La3Fe2Ge7 (Cmmm, no. 65)
functional: DFT (r2SCAN)
mean Bader charge (La): 1.46 e
mean Bader charge (Fe): -0.05 e
mean Bader charge (Ge): -0.61 e

C13H18ClNO2 (P-1)
functional: r2SCAN+rVV10
mean Bader charge (C): 0.15 e
mean Bader charge (H): 0.12 e
mean Bader charge (O): -1.28 e
mean Bader charge (N): -1.20 e
mean Bader charge (Cl): -0.25 e